Computed values

crystal & space group & functional & Debye temperature derived from elastic moduli [K] \\
\hline
Ga3BN2P2 & P-4m2 & PBEsol & 609.3 \\
monoclinic MgAs$_{4}$ & #14 & PET-MAD-S 1.6+D3(BJ) (machine-learned potential) & 295.3 \\
MgPtCu2 & P4/mmm & PBEsol & 354.1 \\
tetragonal GaInZnS$_{4}$ & #82 & PBEsol & 293.0 \\
rhombohedral ZrPbSc$_{2}$O$_{6}$ & #146 & PBEsol & 448.4 \\
orthorhombic In$_{2}$Rb & #74 & HSE06 & 142.2 \\
rhombohedral Au$_{2}$MgBa & #166 & PBEsol & 177.8 \\
ZrPdAg2 & I4/mmm & PBEsol & 248.0 \\
orthorhombic ordered In$_{0.4}$Al$_{0.6}$As$_{0.6}$Sb$_{0.4}$ & #44 & SevenNet-0 (machine-learned potential) & 220.4 \\
orthorhombic AlTiHf$_{2}$C$_{4}$ & #47 & PBEsol & 600.8 \\
tetragonal ordered Sn$_{0.5}$Ge$_{0.5}$S$_{2}$ & #82 & PBEsol & 190.5 \\
Nb2WMo & P4mm & PBEsol & 365.5 \\
monoclinic SnPb$_{2}$ZnTe$_{4}$ & #10 & PBEsol & 176.0 \\
monoclinic Tl$_{2}$MgCl$_{4}$ & #12 & PBEsol & 158.5 \\
rhombohedral Mg$_{3}$GeN$_{3}$ & #148 & PBEsol & 574.7 \\
TaW3 & Cmcm & PBEsol & 350.4 \\